DFT results

Mg$_{3}$Rh$_{4}$Ga (P4/mmm) | LDA (remark: doubtful: it includes the strain energy of another functional's geometry) | formation energy: -0.54 eV/atom
Sr$_{2}$OsZnO$_{6}$ (C2/m) | r2SCAN | formation energy: -2.15 eV/atom
NaAu3ZrTe4 (Ima2) | PBEsol | formation energy: -0.36 eV/atom
ThTeF$_{2}$ (Pmmn) | SCAN | formation energy: -3.27 eV/atom
CuRuSi$_{2}$ (P4/mmm) | r2SCAN | formation energy: -0.09 eV/atom
Ge$_{2}$H$_{12}$Al$_{2}$N$_{2}$ (P2$_{1}$/c) | rSCAN (remark: doubtful: it includes the strain energy of another functional's geometry) | formation energy: -0.14 eV/atom
Al8PAs5Sb2 (R3m) | r2SCAN | formation energy: -0.51 eV/atom
Li$_{2}$PbSnS$_{2}$Se$_{2}$ (P$\bar{4}$2m), P2 order with 67% unlike pairs | AM05 (remark: doubtful: it includes the strain energy of another functional's geometry) | formation energy: -0.73 eV/atom
Cr$_{7}$Ge (Pm$\bar{3}$) | r2SCAN+rVV10 | formation energy: 0.23 eV/atom
ZrTa$_{7}$ (P4/mmm) | MACE-MPA-0 (machine-learned potential) | formation energy: 0.06 eV/atom
HfPd$_{2}$Al (P6$_{3}$/mmc) | HSE06 (remark: doubtful: it includes the strain energy of another functional's geometry) | formation energy: -0.98 eV/atom
Ag$_{2}$CdTiSSe$_{3}$ (Amm2) | r2SCAN | formation energy: -0.63 eV/atom
Ti$_{5}$NbRu$_{6}$ (Immm) | r2SCAN+SOC | formation energy: -0.76 eV/atom
Hf2ZrSiO8 (P-42m) | mBEEF | formation energy: -3.56 eV/atom
Sn2ZnBi2 (I4/mmm) | r2SCAN+SOC (remark: doubtful: it includes the strain energy of another functional's geometry) | formation energy: 0.33 eV/atom
ordered Sn$_{0.75}$Si$_{0.75}$Ge$_{0.5}$C (Pmm2) | SevenNet-0 (machine-learned potential) | formation energy: 0.25 eV/atom
ZnGaAlSe$_{3}$Te (P1) | HSE06 (remark: doubtful: it includes the strain energy of another functional's geometry) | formation energy: -0.78 eV/atom
Sr3CoBi2O9 (P-3m1) | HSE06 (remark: doubtful) | formation energy: -1.74 eV/atom
ordered CrCo$_{4}$In$_{2.5}$Ga$_{0.5}$ (I4/mmm) | SevenNet-0 (machine-learned potential) (remark: doubtful: it relaxed to a cell whose proportions differ from the given one's by over 8%) | formation energy: 0.05 eV/atom
AgCuSn (I4/mmm) | PET-MAD-S 1.6 (machine-learned potential) | formation energy: 0.09 eV/atom
CaPdS2O (Cmcm) | PBEsol | formation energy: -1.00 eV/atom
ordered Cs$_{0.5}$Rb$_{0.5}$AuS$_{0.5}$Se$_{0.5}$ (Amm2) | r2SCAN | formation energy: -0.87 eV/atom
Sc$_{3}$Ir$_{2}$Mg$_{3}$ (P$\bar{6}$2m) | HSE06 | formation energy: -0.59 eV/atom
Cu$_{2}$Bi$_{2}$SnO$_{4}$SeS (Cmcm) | MACE-MPA-0 (machine-learned potential) | formation energy: -0.93 eV/atom